Calculated properties

Compound  Case  Method  Remark  C_Q (e²qQ/h) of ⁶⁷Zn [MHz]
underdense amorphous InGaZnO4 of density 5.24 g/cm³  Zn atom (bonded to 4 O at 1.91 to 2.02 Å) (the lower in coupling of 2 such), sample 7, generated by quenching, no defect introduced  HSE06 on r²SCAN geometries  such values missed their lab check; a learned potential made the glass  -20.1